Computed values

1. adsorbate-free monoclinic HfO2(-111), band of the symmetric N-C stretch of CH3 bonded to N (one mode per cell) at the reacting site after the step SiMe3(NMe2) → SiMe3* + NMe2*, cell covering 1.3 square nanometres: r²SCAN+rVV10 (remark: such values missed their lab check in r2SCAN+rVV10; the product may have lower forms) band position (harmonic approximation) 883 cm⁻¹, harmonic band position after H → D exchange 793 cm⁻¹
2. α-quartz SiO2 (P3221), Ge on Si's site next to N on O's site, in its lowest form at each charge: DD-r²SCAN (remark: the supercell may bias an open shell's anisotropy; not checked against measurements) rate of change of formation energy with (001) in-plane biaxial tensile strain at charge 0 -24 meV/%, dE_f/dε for uniaxial stress ∥ [100] (ε > 0 in tension, q = 0, min. over orientations) -24 meV/%, strain derivative of the defect formation energy for uniaxial stress along [100] (tensile strain positive), charge state 0, maximum over defect orientations -3 meV/%
3. clean Ru(0001), band of the rock of CH2 bonded to C and three Ru (one mode per cell) at the reacting site before the step ZnEt* → Zn* + Et* (earlier: ZnEt2 dissociates at its bond to Et), cell covering 1.0 square nanometres: rev-vdW-DF2 (remark: not checked against measurements) out-of-plane IR intensity per cell 0.0 km/mol
4. α-Al2O3, V_O–Hf_Al complex, charge -1, spin 1, about C1 symmetry, nucleus: Al with 5 O at 1.83 to 2.07 Å, 2.65 Å from the atom with the most spin, mean of 2 alike: DD-PBE0 on HSE06 geometries (remark: the ground state is unsure; the isotropic part lacks core polarization) isotropic hyperfine parameter a for ²⁷Al 150 MHz, axial part b of the aluminum-27 hyperfine interaction (A∥ = A_iso + 2b) 8.61 MHz
5. bare Ge(100) in the p(2×2) buckled-dimer reconstruction, surface Ge atom (bonded to 3 Ge, and to Br of the adsorbate; 0.5 Å below the adsorbate-free surface's top heavy atom; one of 2 alike) beside reacted Br2 (split into 2 × Br (on Ge)), adsorbate coverage of 0.78 per nm²: r²SCAN ΔSCF on r²SCAN+rVV10 geometries (remark: its lab check passed, but had no case like this; a 3p hole stands in for the 3d one; other products may be lower) Ge 3d5/2 binding energy (referenced to the vacuum level of the adsorbate-free surface, calibrated to one measured line) 34.19 eV, Ge 3d5/2 chemical shift referenced to the substrate's own Ge 3d5/2 line 0.39 eV, initial-state contribution to the Ge 3d5/2 core-level shift relative to the substrate peak 0.25 eV, relaxation contribution to the Ge 3d5/2 chemical shift with respect to the substrate peak 0.14 eV
6. β-Si3N4 (P63/m), Si_N–Si_N complex, charge +1, spin 1/2, on the N site with 3 Si at a mean 1.73 Å and the N site with 3 Si at a mean 1.73 Å, about C3 symmetry, nucleus: N with 3 Si at 1.72 Å, 6.01 Å from the atom with the most spin: r²SCAN on HSE06 geometries (remark: this charge is never the stable one) ¹⁴N quadrupole coupling constant e²qQ/h -1.88 MHz, atomic spin population (Voronoi partitioning) 0.004 electrons
7. ordered Hf0.5Zr0.5O2 (Pc), V_O–Y_Zr complex, polar orthorhombic phase, Hf and Zr in alternate (001) planes, charge +2, spin 1/2, on the O site with 1 Hf and 2 Zr at a mean 2.11 Å, about C1 symmetry, nucleus: Hf with 7 O at 2.05 to 2.22 Å, 2.14 Å from the atom with the most spin: PBEsol on HSE06 geometries (remark: the isotropic part lacks core polarization) Hf-177 isotropic HFCC -17.3 MHz, ¹⁷⁷Hf anisotropic hyperfine parameter b (A∥ = a + 2b) 0.41 MHz